Relaxed structures from a DFT study of S on Sb's site in free-standing monolayer antimonene (buckled honeycomb)

They can include metastable forms and reference structures, such as a clean host or a free molecule. Learned potentials proposed many of the starting structures, and made any amorphous part.

A slab (SSb71, charge +2, net moment 1 μB), relaxed in r2SCAN+rVV10:
72
Lattice="24.4254 0 0 -12.2127 21.153 0 0 0 18" pbc="T T F"
Sb 14.245 3.53 8.104
Sb 18.333 3.533 8.101
Sb -4.058 7.055 8.132
Sb 12.207 7.055 8.135
Sb 16.29 7.056 8.117
Sb -6.1 10.584 8.147
Sb 10.174 10.579 8.148
Sb 14.25 10.581 8.145
Sb 4.089 21.148 8.14
Sb 0.084 0.036 8.19
Sb 4.005 0.037 8.224
Sb 2.046 3.445 8.212
Sb -2.031 3.536 8.157
Sb 6.118 3.536 8.212
Sb 10.164 3.534 8.156
Sb 0.056 7.025 8.214
Sb 4.028 7.027 8.23
Sb 8.136 7.052 8.17
Sb -2.016 10.576 8.205
Sb 2.034 10.581 8.235
Sb 6.087 10.572 8.204
Sb -8.144 14.103 8.18
Sb -4.076 14.129 8.217
Sb -0.011 14.112 8.226
Sb 4.066 14.108 8.207
Sb 8.142 14.12 8.179
Sb 12.221 14.099 8.161
Sb -2.055 17.639 8.235
Sb 2.024 17.637 8.194
Sb 6.112 17.633 8.179
Sb 14.256 17.604 8.202
Sb -6.114 17.685 8.242
Sb 10.189 17.676 8.184
Sb -4.14 21.131 8.232
Sb -0.032 21.149 8.175
Sb 8.213 21.13 8.161
S 2.036 1.169 9.455
Sb 16.294 4.68 9.74
Sb 10.151 1.187 9.811
Sb 14.26 1.181 9.764
Sb 18.362 1.183 9.751
Sb 22.449 1.193 9.81
Sb 0.007 4.638 9.834
Sb 8.167 4.708 9.826
Sb 12.231 4.685 9.768
Sb 20.345 4.698 9.77
Sb -2.03 8.183 9.806
Sb 6.11 8.195 9.826
Sb 10.187 8.219 9.788
Sb 14.261 8.205 9.766
Sb 18.33 8.209 9.766
Sb -4.077 11.734 9.818
Sb 8.157 11.744 9.804
Sb 12.215 11.732 9.788
Sb 16.293 11.727 9.795
Sb 14.247 15.241 9.827
Sb -6.133 15.285 9.839
Sb 2.041 15.283 9.847
Sb 6.116 15.279 9.827
Sb 10.203 15.288 9.796
Sb 0.007 18.809 9.844
Sb 4.08 18.808 9.809
Sb 8.144 18.799 9.827
Sb 12.251 18.828 9.829
Sb 6.047 1.197 9.871
Sb 4.065 4.647 9.86
Sb 2.038 8.229 9.884
Sb 0 11.75 9.865
Sb 4.08 11.755 9.857
Sb -2.037 15.275 9.871
Sb -8.191 18.832 9.867
Sb -4.07 18.8 9.899

A slab (SSb71, charge +1), relaxed in r2SCAN+rVV10:
72
Lattice="24.4254 0 0 -12.2127 21.153 0 0 0 18" pbc="T T F"
Sb 14.251 3.517 8.131
Sb 12.209 7.047 8.119
Sb 16.292 7.047 8.12
Sb -6.097 10.58 8.13
Sb 10.172 10.581 8.129
Sb 14.25 10.582 8.118
Sb 0.071 0.041 8.228
Sb 4.004 0.042 8.228
Sb 2.038 3.444 8.23
Sb 6.117 3.53 8.206
Sb 10.171 3.522 8.153
Sb 18.33 3.522 8.153
Sb 22.384 3.53 8.206
Sb -4.062 7.044 8.153
Sb 0.054 7.014 8.229
Sb 4.021 7.014 8.229
Sb 8.137 7.044 8.153
Sb -2.009 10.566 8.204
Sb 2.037 10.571 8.244
Sb 6.084 10.567 8.202
Sb -8.142 14.111 8.151
Sb -4.065 14.126 8.203
Sb 0.003 14.102 8.243
Sb 4.072 14.103 8.242
Sb 8.139 14.127 8.202
Sb 12.216 14.111 8.151
Sb -2.038 17.63 8.244
Sb 2.038 17.625 8.243
Sb 6.114 17.63 8.244
Sb 14.25 17.62 8.201
Sb -6.109 17.689 8.227
Sb 10.184 17.69 8.228
Sb -4.126 21.126 8.229
Sb -0.017 21.136 8.204
Sb 4.093 21.136 8.204
Sb 8.202 21.126 8.229
S 2.038 1.174 9.47
Sb 14.25 8.226 9.735
Sb 10.15 1.195 9.805
Sb 14.25 1.194 9.792
Sb 18.351 1.195 9.806
Sb 8.168 4.714 9.802
Sb 12.222 4.703 9.754
Sb 16.279 4.703 9.755
Sb 20.333 4.713 9.803
Sb -2.036 8.19 9.806
Sb 6.111 8.19 9.805
Sb 10.185 8.23 9.753
Sb 18.315 8.23 9.754
Sb -4.086 11.741 9.792
Sb 8.161 11.741 9.791
Sb 12.215 11.745 9.752
Sb 16.285 11.745 9.753
Sb -6.137 15.291 9.804
Sb 10.212 15.291 9.804
Sb 14.25 15.252 9.799
Sb 6.056 1.2 9.856
Sb 22.445 1.2 9.856
Sb 0.008 4.642 9.855
Sb 4.068 4.642 9.856
Sb 2.037 8.224 9.881
Sb -0.005 11.745 9.861
Sb 4.08 11.745 9.86
Sb -2.043 15.274 9.86
Sb 2.038 15.276 9.871
Sb 6.118 15.274 9.86
Sb -8.187 18.836 9.852
Sb -4.071 18.803 9.881
Sb 0 18.811 9.861
Sb 4.075 18.811 9.861
Sb 8.146 18.803 9.882
Sb 12.262 18.836 9.853

A slab (SSb71, net moment 1 μB), relaxed in r2SCAN+rVV10:
72
Lattice="24.4254 0 0 -12.2127 21.153 0 0 0 18" pbc="T T F"
Sb 12 21.032 8.006
Sb 12.195 0.01 8.214
Sb 16.278 0.002 8.184
Sb 20.351 0.005 8.2
Sb 14.261 3.535 8.216
Sb 18.334 3.519 8.226
Sb 12.228 7.062 8.241
Sb 16.301 7.059 8.234
Sb -6.099 10.581 8.243
Sb 6.106 10.556 8.232
Sb 10.19 10.584 8.226
Sb 14.262 10.589 8.236
Sb -0.02 14.088 8.24
Sb 4.058 14.087 8.199
Sb 8.14 14.095 8.195
Sb 12.213 14.118 8.23
Sb 2.018 17.621 8.19
Sb 6.104 17.624 8.175
Sb 10.179 17.621 8.202
Sb 8.127 0.01 8.295
Sb -2.005 3.526 8.263
Sb 10.183 3.544 8.264
Sb -4.053 7.034 8.259
Sb 0.068 6.965 8.342
Sb 4.072 7.035 8.31
Sb 8.158 7.049 8.273
Sb -2.017 10.548 8.276
Sb 2.026 10.546 8.272
Sb -8.148 14.126 8.255
Sb -4.086 14.13 8.27
Sb -2.066 17.632 8.257
Sb -10.163 17.654 8.259
Sb -6.148 17.729 8.331
Sb 3.972 0.15 8.449
Sb 6.125 3.538 8.372
Sb 2.115 3.366 8.455
Sb 22.426 1.128 9.804
Sb 14.253 1.172 9.818
Sb 18.297 1.161 9.831
Sb 16.299 4.699 9.842
Sb 4.079 11.754 9.846
Sb 8.142 11.758 9.832
Sb 12.22 11.767 9.847
Sb 2.035 15.279 9.823
Sb 6.1 15.278 9.801
Sb 10.155 15.267 9.837
Sb 0.006 18.81 9.831
Sb 4.067 18.798 9.794
Sb 8.135 18.799 9.804
Sb 12.191 18.859 9.803
Sb 10.194 1.187 9.873
S 2.316 1.336 9.87
Sb 8.194 4.728 9.932
Sb 12.244 4.709 9.858
Sb 20.36 4.678 9.871
Sb -2.016 8.181 9.895
Sb 2.062 8.228 9.943
Sb 6.126 8.233 9.888
Sb 10.201 8.248 9.865
Sb 14.268 8.237 9.855
Sb 18.333 8.229 9.864
Sb -4.072 11.752 9.87
Sb 0.004 11.754 9.886
Sb 16.293 11.764 9.863
Sb -6.135 15.318 9.887
Sb -2.032 15.283 9.878
Sb 14.233 15.295 9.869
Sb -4.054 18.825 9.928
Sb 6.143 1.183 9.986
Sb 0.013 4.6 9.975
Sb 4.097 4.725 9.994
Sb -8.22 18.865 9.968

A slab (SSb71, net moment 1 μB), relaxed in r2SCAN+rVV10:
72
Lattice="24.4254 0 0 -12.2127 21.153 0 0 0 18" pbc="T T F"
Sb 2.032 3.559 8.075
Sb -8.052 21.123 8.088
Sb 12.133 21.132 8.094
Sb 6.126 3.523 8.218
Sb 22.371 3.525 8.232
Sb -4.07 7.046 8.245
Sb 4.045 7.021 8.245
Sb 8.145 7.046 8.232
Sb 12.218 7.05 8.243
Sb 16.283 7.05 8.249
Sb -6.103 10.579 8.233
Sb 10.179 10.579 8.227
Sb 14.251 10.576 8.234
Sb -8.138 14.111 8.234
Sb 12.214 14.112 8.232
Sb -10.174 17.629 8.214
Sb 10.18 3.519 8.253
Sb 14.251 3.52 8.258
Sb 18.321 3.521 8.264
Sb 0.027 7.022 8.252
Sb -2.022 10.564 8.256
Sb 2.037 10.562 8.277
Sb 6.096 10.565 8.251
Sb -4.067 14.116 8.259
Sb 0.004 14.102 8.291
Sb 4.071 14.103 8.291
Sb 8.143 14.118 8.258
Sb -2.042 17.635 8.299
Sb 2.039 17.627 8.305
Sb 6.118 17.636 8.303
Sb -6.108 17.667 8.269
Sb 10.183 17.67 8.27
Sb -4.092 21.142 8.279
Sb -0.007 21.148 8.281
Sb 4.084 21.149 8.286
Sb 8.168 21.144 8.288
S 2.036 1.177 9.108
Sb 6.036 1.177 9.842
Sb 0.049 4.621 9.82
Sb 4.025 4.619 9.811
Sb 12.213 11.758 9.848
Sb 14.25 15.289 9.849
Sb -8.18 18.88 9.83
Sb 12.258 18.883 9.829
Sb 10.172 1.182 9.89
Sb 14.249 1.18 9.891
Sb 18.329 1.182 9.899
Sb 22.467 1.177 9.852
Sb 8.14 4.702 9.861
Sb 12.213 4.702 9.87
Sb 16.283 4.703 9.876
Sb 20.358 4.704 9.875
Sb -2.028 8.205 9.865
Sb 2.039 8.204 9.892
Sb 6.103 8.202 9.855
Sb 10.175 8.231 9.851
Sb 14.248 8.233 9.865
Sb 18.323 8.233 9.86
Sb -4.072 11.748 9.862
Sb -0.001 11.738 9.895
Sb 4.078 11.737 9.892
Sb 8.148 11.746 9.856
Sb 16.286 11.759 9.851
Sb -6.116 15.284 9.869
Sb -2.042 15.273 9.905
Sb 2.038 15.271 9.92
Sb 6.118 15.272 9.905
Sb 10.192 15.285 9.867
Sb -4.082 18.809 9.919
Sb -0.003 18.809 9.917
Sb 4.078 18.808 9.92
Sb 8.158 18.809 9.925

A slab (SSb71, charge +1), relaxed in HSE06:
72
Lattice="24.4802 0 0 -12.2401 21.2005 0 0 0 18" pbc="T T F"
Sb 10.19 3.525 8.132
Sb 14.281 3.518 8.112
Sb 18.371 3.525 8.134
Sb -4.067 7.063 8.136
Sb 8.148 7.063 8.132
Sb 12.232 7.063 8.085
Sb 16.329 7.063 8.086
Sb -6.106 10.61 8.117
Sb 10.187 10.61 8.114
Sb 14.281 10.611 8.088
Sb -8.157 14.147 8.14
Sb 12.238 14.148 8.139
Sb 0.077 0.045 8.22
Sb 4.004 0.045 8.219
Sb 2.04 3.445 8.218
Sb 6.126 3.537 8.187
Sb 22.435 3.537 8.189
Sb 0.055 7.037 8.23
Sb 4.026 7.037 8.229
Sb -2.01 10.598 8.223
Sb 6.09 10.598 8.22
Sb -4.068 14.162 8.226
Sb 8.149 14.163 8.223
Sb -6.119 17.729 8.235
Sb 10.2 17.73 8.234
Sb 14.28 17.661 8.193
Sb -4.134 21.168 8.231
Sb -0.018 21.176 8.22
Sb 4.099 21.176 8.22
Sb 8.215 21.168 8.232
Sb 2.04 10.601 8.279
Sb 0.005 14.137 8.295
Sb 4.076 14.137 8.294
Sb -2.04 17.667 8.282
Sb 2.04 17.662 8.294
Sb 6.121 17.668 8.281
S 2.04 1.179 9.446
Sb 12.246 4.719 9.713
Sb 16.314 4.719 9.715
Sb 10.209 8.247 9.714
Sb 14.28 8.244 9.686
Sb 18.351 8.246 9.717
Sb 12.243 11.769 9.718
Sb 16.317 11.769 9.72
Sb 6.066 1.207 9.831
Sb 10.168 1.206 9.791
Sb 14.28 1.206 9.784
Sb 18.393 1.205 9.792
Sb 22.495 1.206 9.832
Sb 0.004 4.651 9.83
Sb 4.077 4.651 9.829
Sb 8.184 4.726 9.766
Sb 20.377 4.725 9.768
Sb -2.047 8.203 9.793
Sb 6.128 8.203 9.791
Sb -4.103 11.764 9.789
Sb 8.184 11.764 9.786
Sb -6.159 15.326 9.798
Sb 10.24 15.326 9.796
Sb 14.28 15.285 9.774
Sb -8.211 18.88 9.834
Sb 12.291 18.88 9.834
Sb 2.041 8.235 9.883
Sb -0.01 11.766 9.888
Sb 4.091 11.766 9.886
Sb -2.055 15.309 9.89
Sb 2.041 15.312 9.915
Sb 6.136 15.309 9.888
Sb -4.088 18.851 9.887
Sb -0.004 18.861 9.887
Sb 4.085 18.861 9.887
Sb 8.169 18.851 9.886

A slab (SSb71, net moment 1 μB), relaxed in HSE06:
72
Lattice="24.4802 0 0 -12.2401 21.2005 0 0 0 18" pbc="T T F"
Sb 11.997 21.056 8
Sb 20.38 -0.001 8.196
Sb 14.291 3.54 8.244
Sb 18.372 3.525 8.234
Sb 10.211 10.605 8.245
Sb 4.057 14.116 8.228
Sb 8.149 14.118 8.205
Sb 12.238 14.147 8.237
Sb 10.19 17.648 8.199
Sb 2.013 17.656 8.226
Sb 6.105 17.657 8.188
Sb 4.062 21.198 8.203
Sb 8.151 0.01 8.322
Sb 12.219 0.007 8.252
Sb -2.007 3.527 8.263
Sb 10.209 3.55 8.297
Sb -4.062 7.05 8.27
Sb 4.084 7.056 8.328
Sb 8.179 7.066 8.299
Sb 12.255 7.075 8.267
Sb 16.336 7.072 8.252
Sb -6.113 10.604 8.264
Sb -2.024 10.572 8.306
Sb 2.025 10.57 8.301
Sb 6.115 10.579 8.255
Sb 14.293 10.61 8.253
Sb -0.026 14.119 8.281
Sb -8.167 14.156 8.27
Sb -4.097 14.16 8.305
Sb -10.192 17.695 8.264
Sb -2.074 17.669 8.297
Sb 6.146 3.551 8.395
Sb 0.065 6.981 8.355
Sb -6.164 17.765 8.351
Sb 3.986 0.166 8.466
Sb 2.139 3.377 8.467
Sb 22.459 1.121 9.787
Sb 14.284 1.173 9.836
Sb 18.334 1.159 9.824
Sb 16.34 4.707 9.847
Sb 8.158 11.783 9.838
Sb 12.247 11.795 9.849
Sb 2.036 15.31 9.848
Sb 6.112 15.309 9.805
Sb 10.17 15.296 9.827
Sb 4.074 18.839 9.804
Sb 8.149 18.838 9.791
Sb 12.2 18.887 9.791
Sb 10.214 1.189 9.895
S 2.338 1.354 9.875
Sb 8.215 4.742 9.947
Sb 12.274 4.72 9.876
Sb 20.41 4.683 9.86
Sb -2.023 8.192 9.901
Sb 2.063 8.24 9.949
Sb 18.374 8.243 9.867
Sb 6.138 8.252 9.899
Sb 10.225 8.268 9.877
Sb 14.301 8.256 9.862
Sb -4.086 11.774 9.887
Sb 0.001 11.775 9.909
Sb 4.086 11.777 9.861
Sb 16.326 11.789 9.867
Sb -2.044 15.315 9.907
Sb 14.26 15.332 9.863
Sb -6.157 15.352 9.898
Sb -4.074 18.868 9.943
Sb 0.001 18.851 9.858
Sb 6.161 1.19 9.994
Sb 0.016 4.604 9.964
Sb 4.112 4.744 10
Sb -8.247 18.913 9.96

A slab (SSb71, charge -1), relaxed in r2SCAN+rVV10:
72
Lattice="24.4254 0 0 -12.2127 21.153 0 0 0 18" pbc="T T F"
Sb 12.065 21.069 7.721
Sb 6.149 17.651 7.915
Sb 12.165 0.012 8.038
Sb 16.285 0.024 7.964
Sb 20.419 0.067 8.016
Sb 6.091 10.527 8.042
Sb 4.055 14.085 7.97
Sb 8.163 14.09 7.966
Sb 2.014 17.621 7.967
Sb 10.268 17.651 8.016
Sb 14.252 3.545 8.081
Sb 18.337 3.526 8.113
Sb 12.229 7.061 8.148
Sb 10.195 10.569 8.082
Sb -0.044 14.075 8.105
Sb 12.221 14.119 8.111
Sb 8.091 0.003 8.232
Sb 10.156 3.539 8.158
Sb -1.982 3.565 8.225
Sb 4.046 7.005 8.238
Sb 8.142 7.025 8.159
Sb 16.298 7.068 8.185
Sb -2.038 10.531 8.236
Sb 2.004 10.523 8.158
Sb 14.268 10.583 8.184
Sb 18.313 10.573 8.233
Sb -8.156 14.126 8.245
Sb -4.11 14.122 8.232
Sb -2.094 17.626 8.152
Sb -10.117 17.657 8.22
Sb -4.059 7.027 8.25
Sb -6.17 17.749 8.346
Sb 6.06 3.499 8.367
Sb 0.072 6.935 8.356
Sb 3.832 0.162 8.62
Sb 2.053 3.236 8.626
Sb 6.113 15.299 9.536
Sb 4.094 18.797 9.534
Sb 14.257 1.145 9.622
Sb 22.538 1.084 9.61
Sb 4.091 11.776 9.648
Sb 8.12 11.773 9.625
Sb 2.055 15.289 9.611
Sb 0.032 18.808 9.644
Sb 8.175 18.822 9.559
Sb 12.209 18.978 9.609
Sb 18.285 1.133 9.654
Sb 10.2 1.172 9.747
Sb 12.233 4.691 9.738
Sb 16.29 4.668 9.735
Sb 10.18 8.248 9.739
Sb 12.187 11.776 9.734
Sb 10.124 15.27 9.655
Sb 20.333 4.641 9.816
Sb 8.176 4.719 9.84
Sb 6.116 8.245 9.75
Sb 14.248 8.228 9.793
Sb 18.317 8.216 9.843
Sb -4.073 11.752 9.84
Sb 0.015 11.766 9.783
Sb 16.273 11.758 9.841
Sb -2.015 15.283 9.779
Sb 14.188 15.291 9.811
Sb -2.018 8.182 9.877
Sb 2.084 8.251 9.886
Sb -6.135 15.317 9.87
Sb -4.024 18.832 9.878
Sb 6.151 1.159 9.995
Sb -0.042 4.609 10.034
Sb 4.079 4.745 9.998
Sb -8.239 18.814 10.026
S 2.55 1.469 10.279

A slab (SSb71, charge -1, net moment 2 μB), relaxed in r2SCAN+rVV10:
72
Lattice="24.4254 0 0 -12.2127 21.153 0 0 0 18" pbc="T T F"
Sb 12.042 21.05 7.93
Sb 20.341 0.017 8.102
Sb 6.085 17.609 8.091
Sb 10.189 17.601 8.123
Sb 12.187 0.014 8.233
Sb 16.264 0.021 8.16
Sb 18.302 3.52 8.201
Sb -1.998 3.555 8.191
Sb -4.049 7.04 8.239
Sb 4.049 14.083 8.17
Sb 8.154 14.072 8.196
Sb 12.198 14.087 8.238
Sb -10.134 17.639 8.21
Sb 2.01 17.61 8.154
Sb 8.105 0.022 8.338
Sb 14.259 3.531 8.256
Sb 10.167 3.551 8.312
Sb 0.054 6.963 8.311
Sb 4.075 7.008 8.349
Sb 8.16 7.033 8.327
Sb 12.212 7.055 8.29
Sb 16.295 7.052 8.263
Sb 2.008 10.549 8.286
Sb 6.11 10.548 8.263
Sb -6.09 10.587 8.293
Sb -2.039 10.579 8.329
Sb 10.187 10.586 8.291
Sb 14.251 10.589 8.281
Sb -8.144 14.124 8.255
Sb -4.071 14.094 8.329
Sb -0.049 14.069 8.278
Sb -2.072 17.611 8.272
Sb -6.157 17.713 8.31
Sb 3.962 0.171 8.516
Sb 2.132 3.342 8.516
Sb 6.096 3.519 8.463
Sb 22.429 1.127 9.696
Sb 4.074 18.773 9.736
Sb 8.136 18.803 9.691
Sb 12.193 18.865 9.71
Sb 14.258 1.158 9.832
Sb 18.314 1.151 9.779
Sb 20.384 4.675 9.823
Sb 4.069 11.763 9.841
Sb 2.06 15.293 9.81
Sb 6.079 15.3 9.756
Sb 10.155 15.288 9.814
Sb 0.01 18.796 9.819
Sb 10.189 1.178 9.903
S 2.298 1.324 9.936
Sb 12.223 4.71 9.904
Sb 16.307 4.688 9.864
Sb -2.008 8.14 9.89
Sb 2.042 8.219 9.934
Sb 6.115 8.229 9.924
Sb 10.194 8.222 9.924
Sb 14.268 8.232 9.889
Sb 18.343 8.212 9.874
Sb -4.075 11.747 9.946
Sb 0.004 11.747 9.93
Sb 8.132 11.768 9.87
Sb 12.217 11.774 9.897
Sb 16.289 11.775 9.886
Sb -6.163 15.343 9.895
Sb -2.035 15.283 9.924
Sb 14.246 15.315 9.85
Sb -4.068 18.809 9.924
Sb -0.047 4.636 9.959
Sb 8.208 4.734 10.002
Sb -8.215 18.794 9.966
Sb 6.136 1.164 10.066
Sb 4.078 4.727 10.07

A slab (SSb71, charge -2, net moment 1 μB), relaxed in r2SCAN+rVV10:
72
Lattice="24.4254 0 0 -12.2127 21.153 0 0 0 18" pbc="T T F"
Sb 12.069 21.064 7.677
Sb 2.023 17.617 7.947
Sb 6.139 17.642 7.924
Sb 12.168 0.023 8.045
Sb 16.281 0.044 8.005
Sb 20.403 0.073 8.015
Sb 4.06 14.095 7.967
Sb 10.267 17.627 8.042
Sb 14.26 3.542 8.146
Sb 18.307 3.518 8.146
Sb 1.994 10.534 8.146
Sb 6.106 10.533 8.087
Sb -0.068 14.062 8.112
Sb 8.182 14.078 8.053
Sb -2.098 17.612 8.13
Sb 8.068 0.021 8.23
Sb -1.98 3.582 8.185
Sb 10.152 3.558 8.181
Sb -4.058 7.026 8.236
Sb 4.054 6.984 8.249
Sb 8.154 7.024 8.202
Sb 12.218 7.063 8.214
Sb 16.291 7.061 8.238
Sb 10.194 10.588 8.193
Sb 12.197 14.099 8.199
Sb -10.105 17.644 8.215
Sb 0.056 6.929 8.305
Sb -6.11 10.582 8.281
Sb -2.058 10.563 8.254
Sb 14.252 10.59 8.265
Sb -4.099 14.093 8.258
Sb 16.262 14.13 8.266
Sb -6.189 17.736 8.312
Sb 6.036 3.489 8.414
Sb 3.82 0.183 8.664
Sb 2.07 3.219 8.664
Sb 4.083 18.771 9.54
Sb 22.554 1.091 9.563
Sb 4.072 11.78 9.647
Sb 2.067 15.302 9.601
Sb 6.078 15.315 9.565
Sb 0.024 18.798 9.618
Sb 8.173 18.829 9.555
Sb 12.219 18.996 9.584
Sb 14.245 1.134 9.665
Sb 18.292 1.132 9.687
Sb 10.187 1.167 9.743
Sb 8.101 11.773 9.716
Sb 10.123 15.285 9.736
Sb 12.206 4.694 9.789
Sb 16.294 4.665 9.794
Sb 20.366 4.651 9.803
Sb 2.066 8.246 9.848
Sb 6.101 8.237 9.775
Sb 10.17 8.218 9.816
Sb 0.012 11.763 9.791
Sb 12.188 11.779 9.842
Sb -2.019 15.289 9.786
Sb 14.214 15.317 9.846
Sb -4.034 18.826 9.836
Sb 8.187 4.724 9.877
Sb -2.004 8.146 9.856
Sb 14.251 8.224 9.853
Sb 18.334 8.208 9.863
Sb -4.066 11.755 9.887
Sb 16.28 11.772 9.884
Sb -6.155 15.349 9.871
Sb 6.15 1.151 10.031
Sb -0.083 4.648 10.012
Sb 4.069 4.75 10.039
Sb -8.224 18.765 10.026
S 2.516 1.453 10.323

A slab (SSb71, charge -2, net moment 1 μB), relaxed in r2SCAN+rVV10:
72
Lattice="24.4254 0 0 -12.2127 21.153 0 0 0 18" pbc="T T F"
Sb 12.074 21.064 7.667
Sb 6.138 17.641 7.921
Sb 16.277 0.038 7.995
Sb 20.408 0.073 7.994
Sb 4.053 14.095 7.995
Sb 8.176 14.078 8.031
Sb 2.019 17.612 7.985
Sb 10.273 17.631 8.02
Sb 12.162 0.014 8.07
Sb 14.26 3.535 8.117
Sb 18.314 3.516 8.109
Sb 6.098 10.53 8.089
Sb 10.192 10.588 8.149
Sb 10.149 3.549 8.183
Sb -1.969 3.585 8.171
Sb -4.047 7.031 8.22
Sb 8.149 7.019 8.192
Sb 12.216 7.057 8.169
Sb 16.299 7.062 8.189
Sb 1.993 10.538 8.186
Sb 14.261 10.592 8.212
Sb -0.068 14.064 8.174
Sb 12.201 14.105 8.156
Sb -2.094 17.609 8.191
Sb -10.093 17.651 8.208
Sb 8.069 0.014 8.272
Sb 0.062 6.935 8.323
Sb 4.051 6.983 8.268
Sb -6.095 10.589 8.269
Sb -2.05 10.569 8.288
Sb -8.151 14.137 8.255
Sb -4.088 14.098 8.301
Sb -6.178 17.738 8.347
Sb 6.04 3.487 8.435
Sb 3.826 0.184 8.684
Sb 2.076 3.22 8.675
Sb 22.554 1.093 9.548
Sb 4.095 18.777 9.549
Sb 8.181 18.831 9.538
Sb 2.077 15.303 9.649
Sb 6.091 15.317 9.567
Sb 12.221 18.993 9.571
Sb 14.253 1.142 9.659
Sb 18.296 1.137 9.661
Sb 4.084 11.78 9.673
Sb 8.113 11.772 9.693
Sb 10.13 15.281 9.703
Sb 0.033 18.804 9.664
Sb 10.191 1.174 9.769
Sb 20.364 4.649 9.777
Sb 12.215 4.701 9.763
Sb 16.3 4.669 9.75
Sb 6.11 8.236 9.78
Sb 10.18 8.223 9.779
Sb 14.254 8.225 9.798
Sb 18.33 8.204 9.833
Sb 0.015 11.758 9.842
Sb 12.195 11.778 9.789
Sb -2.02 15.287 9.849
Sb 14.21 15.312 9.821
Sb 8.198 4.731 9.883
Sb -2.009 8.138 9.869
Sb 2.07 8.243 9.877
Sb -4.072 11.748 9.912
Sb 16.274 11.767 9.854
Sb -6.165 15.344 9.896
Sb -4.035 18.827 9.889
Sb -0.085 4.644 10.015
Sb -8.23 18.763 10.042
Sb 6.148 1.154 10.062
Sb 4.071 4.748 10.057
S 2.505 1.449 10.333

A slab (SSb71, charge -2, net moment 1 μB), relaxed in r2SCAN+rVV10:
72
Lattice="24.4254 0 0 -12.2127 21.153 0 0 0 18" pbc="T T F"
Sb -8.024 21.09 7.649
Sb -2.055 17.647 7.9
Sb 12.222 0.041 8.032
Sb 8.093 0.083 7.983
Sb -4.102 14.078 7.972
Sb 0.028 14.096 7.981
Sb -6.201 17.638 7.958
Sb 2.058 17.616 8.017
Sb 16.328 0.013 8.128
Sb 10.184 3.519 8.145
Sb -2.023 10.526 8.058
Sb 18.302 10.579 8.108
Sb -8.139 14.101 8.097
Sb 14.234 3.53 8.166
Sb 18.342 3.542 8.22
Sb 6.043 3.591 8.187
Sb 16.274 7.047 8.178
Sb 20.345 7.009 8.186
Sb 12.191 7.054 8.219
Sb 2.083 10.535 8.19
Sb 14.227 10.585 8.195
Sb 4.139 14.066 8.197
Sb 12.209 14.135 8.241
Sb 6.162 17.612 8.235
Sb 14.153 17.655 8.175
Sb 20.418 0.013 8.315
Sb 4.012 6.935 8.343
Sb 0.022 6.978 8.27
Sb 8.116 7.031 8.254
Sb 6.119 10.567 8.313
Sb 10.159 10.584 8.285
Sb 8.153 14.098 8.324
Sb 10.24 17.74 8.365
Sb -1.97 3.481 8.456
Sb 0.241 0.186 8.701
Sb 1.997 3.217 8.688
Sb 5.937 1.085 9.537
Sb -2.03 15.312 9.531
Sb -4.119 18.824 9.501
Sb -8.147 18.99 9.524
Sb -4.047 11.777 9.643
Sb -6.063 15.285 9.633
Sb -0.036 18.768 9.567
Sb 10.184 1.131 9.683
Sb 14.234 1.141 9.714
Sb -0.021 11.778 9.657
Sb 16.305 11.784 9.745
Sb 1.984 15.297 9.663
Sb 4.033 18.798 9.714
Sb 18.303 1.176 9.821
Sb 8.128 4.647 9.808
Sb 12.194 4.671 9.793
Sb 16.282 4.709 9.799
Sb -2.043 8.243 9.763
Sb 14.245 8.233 9.805
Sb 18.318 8.232 9.764
Sb 12.228 11.77 9.848
Sb 14.293 15.312 9.78
Sb 20.303 4.738 9.9
Sb 6.075 8.14 9.898
Sb 1.995 8.243 9.885
Sb 10.167 8.208 9.862
Sb 8.144 11.748 9.934
Sb 4.049 11.756 9.86
Sb 6.088 15.282 9.881
Sb 10.242 15.341 9.906
Sb 8.11 18.824 9.929
Sb 4.155 4.641 10.032
Sb 12.313 18.755 10.042
Sb 22.35 1.155 10.092
Sb 0.001 4.751 10.069
S 1.562 1.452 10.351

A slab (SSb71, charge +1), relaxed in HSE06:
72
Lattice="24.4802 0 0 -12.2401 21.2005 0 0 0 18" pbc="T T F"
Sb 14.279 3.521 8.148
Sb 18.37 3.524 8.15
Sb -4.07 7.059 8.126
Sb 12.23 7.061 8.13
Sb 16.324 7.06 8.103
Sb -6.111 10.605 8.101
Sb 10.19 10.605 8.147
Sb 14.277 10.606 8.103
Sb -8.161 14.146 8.127
Sb 12.238 14.147 8.15
Sb 0.085 0.049 8.239
Sb 4.01 0.052 8.239
Sb 2.05 3.446 8.239
Sb -2.041 3.535 8.194
Sb 6.133 3.54 8.237
Sb 10.191 3.529 8.186
Sb 0.06 7.035 8.221
Sb 8.152 7.06 8.185
Sb -2.009 10.595 8.189
Sb 6.098 10.593 8.24
Sb -4.068 14.162 8.189
Sb 8.154 14.161 8.235
Sb -10.199 17.665 8.196
Sb -6.118 17.734 8.221
Sb 10.203 17.733 8.247
Sb -0.017 21.184 8.242
Sb 4.1 21.181 8.237
Sb 8.219 21.17 8.247
Sb 4.034 7.033 8.255
Sb 2.048 10.599 8.264
Sb 0.01 14.139 8.261
Sb 4.083 14.138 8.284
Sb -2.036 17.674 8.265
Sb 2.046 17.667 8.286
Sb 6.126 17.671 8.287
Sb -4.132 21.176 8.256
S 2.043 1.179 9.467
Sb 16.322 4.721 9.739
Sb 14.287 8.248 9.713
Sb 18.358 8.251 9.714
Sb 12.249 11.774 9.738
Sb 16.325 11.772 9.714
Sb 10.17 1.198 9.828
Sb 14.283 1.203 9.811
Sb 18.396 1.206 9.809
Sb 22.499 1.211 9.847
Sb 0.005 4.658 9.835
Sb 8.186 4.726 9.825
Sb 12.252 4.718 9.762
Sb 20.383 4.731 9.771
Sb -2.046 8.21 9.772
Sb 6.123 8.208 9.827
Sb 10.213 8.251 9.762
Sb -4.099 11.767 9.757
Sb 8.184 11.768 9.809
Sb -6.152 15.323 9.773
Sb 10.242 15.328 9.809
Sb 14.289 15.286 9.773
Sb -8.203 18.875 9.836
Sb 12.298 18.88 9.847
Sb 6.068 1.201 9.867
Sb 4.074 4.653 9.867
Sb 2.034 8.242 9.882
Sb -0.013 11.768 9.855
Sb 4.086 11.77 9.883
Sb -2.054 15.304 9.855
Sb 2.037 15.309 9.896
Sb 6.134 15.309 9.89
Sb -4.085 18.839 9.882
Sb -0.004 18.853 9.886
Sb 4.085 18.857 9.892
Sb 8.171 18.851 9.899
